First-principles data

[r2SCAN+U] monoclinic Cu7Mn11O24 [C2/m]: volume = 10.4 Å^3/atom